{"compound": "ordered Sn₀.₅Ge₀.₅O", "space_group": "No. 7", "method": "rev-vdW-DF2", "median optical excitation energy [eV]": 4.662}
{"compound": "K₂SrPbSn₂O₇", "space_group": "No. 143", "method": "DFT (PBEsol)", "median optical excitation energy [eV]": 6.753, "directionally averaged hole effective mass (harmonic mean) [m_e]": 4.637}